Simulation summary

compound  symmetry  case  functional  remark  electron affinity (EA) [eV]  lab value
2H-Te2W  -  2D sheet, 4 layers  LDA  -  4.00  -
Mg5O6Zn  -  (100) surface slab, about 13 Å thick, with Sn for the outermost Mg  HSE06@PBE  -  3.16  -
OZn  -  (110) surface slab, about 10 Å thick, with Mg for the outermost Zn  GGA-PBE  -  3.80  -
wurtzite GaP(10-10) surface  P63mc, hexagonal  16.8 Å film  PBE0@PBE  -  3.21  GaP (cubic, F-43m): electron affinity 4 eV
rhombohedral STeW  R3m, rhombohedral  2D sheet, 2 layers  PBE+D3(BJ)  doubtful  5.63  -
As2BaZn2  -  (101) surface slab, about 8 Å thick (on the ordered crystal's own axes)  PW91  -  3.80  -
hexagonal ClCs2PTi(11-20) surface  P-6m2, hexagonal  6.4 Å film  GGA-PBEsol  -  2.62  -
zinc-blende GeSi(110) surface  -  6.0 Å film, hydrogen-capped  GGA-PBE  -  3.20  -
monoclinic MoS3Se3W2  Cm, monoclinic  2D sheet, 1 layer  vdW-DF-cx  doubtful  3.81  -
rhombohedral CGePbSn(11-20) surface  R3m, rhombohedral  8.1 Å film  GGA-PBEsol  -  3.98  -
SeTeW  -  neutral Te monovacancy (V_Te) in a sheet, 36-atom cell  GGA-PBEsol  doubtful  4.28  -
orthorhombic O3Y2(010) surface  Pbcn, orthorhombic  11.6 Å film  rSCAN  -  2.37  O3Y2 (Ia-3): electron affinity 1.84 eV
monoclinic Hf2S3Se3Ti  Cm, monoclinic  2D sheet, 1 layer  rev-vdW-DF2  -  5.57  -
α-KHF2  I4/mcm  (100) surface, 10.9 Å film  GGA-PBE  -  0.79  -
tetragonal PbSe5Sn4(110) surface  I4/mmm, tetragonal  12.0 Å film  r2SCAN+rVV10  -  3.52  -
rhombohedral In5P4Sb(11-20) surface  R3m, rhombohedral  8.5 Å film  GGA-PBEsol  -  3.94  -
ZrSe3  P21/m  sheet, 1 layer  LDA  -  5.22  -
orthorhombic CsHgSe3Y(110) surface  Cmcm, orthorhombic  8.1 Å film  HSE06@PBE  -  2.70  -
tetragonal Pb2SSe(100) surface  P4/nmm, tetragonal  8.5 Å film  LAK  -  3.17  -
B2AsSb  R3m  (11-20) surface, 3.6 Å film  GGA-PBE  -  4.07  -
tetragonal GeO  P4/nmm, tetragonal  2D sheet, 3 layers  HSE06@PBE  -  3.34  -
InAl2PAs2  Cm  (010) surface, 6.1 Å film  GGA-PBEsol  -  4.94  -
MgCdZnTe3  P3m1  (11-20) surface, 6.8 Å film  GGA-PBE  -  3.60  -
C  -  substitutional Si (Si_C) in a sheet, 1 in 32  GGA-PBEsol  doubtful  4.39  -